Computed values

Compound  System  Method  Minimum ruthenium–fluorine Wiberg bond index  Maximum Ru–F bond order (Wiberg)  Lowest Wiberg bond index (WBI) among the ruthenium–oxo bonds  Greatest Wiberg BO of any Ru–oxo bond  Ru–OH2 Wiberg bond index
[RuO$_{2}$F$_{2}$(H$_{2}$O)](aq)  trigonal bipyramidal, triplet  ωB97M-V/SMD//B3LYP-D4 with no outer waters  0.47  0.51  1.57  1.58  0.29